{"compound": "In2PAs", "space_group": "No. 29", "method": "PBE", "ΔHf [eV/atom]": -0.1}
{"compound": "ZrTe", "space_group": "No. 187", "method": "r²SCAN+SOC", "calculated E_gap [eV]": 0.0}
{"compound": "MgPbCl2Br2", "space_group": "No. 8", "method": "GLLB-SC", "CBM effective mass [m₀]": 1.22}
{"compound": "Mg10ZnPb", "space_group": "No. 189", "method": "PET-OMat-S (machine-learned potential)", "ΔHf [eV/atom]": 0.0}
{"compound": "NaAuSe", "space_group": "No. 194", "method": "r²SCAN", "ΔHf [eV/atom]": -0.6}
{"compound": "Zr3Mo3C2N4", "space_group": "No. 164", "method": "PBEsol", "B0 [GPa]": 274}
{"compound": "ZrTi2MoN4", "space_group": "No. 123", "method": "PBEsol", "mass per unit volume [g cm⁻³]": 6.926, "mean nearest-neighbour distance [angstrom]": 2.108, "lattice constant a [angstrom]": 3.064, "c-axis length [angstrom]": 8.656, "⟨d⟩ from the Zr site to its 6 NNs [angstrom]": 2.177}
{"compound": "Pb2ZrTiO6", "space_group": "No. 123", "method": "PBEsol", "lattice constant a [angstrom]": 5.679, "c-axis length [angstrom]": 4.056, "mass per unit volume [g cm⁻³]": 8.245, "mean nearest-neighbour distance [angstrom]": 2.146}